compound	space group	theory	surface formation energy [J/m²]
Pt$_{4}$Au$_{5}$ (110) surface	I4/mmm, No. 139	r²SCAN	1.44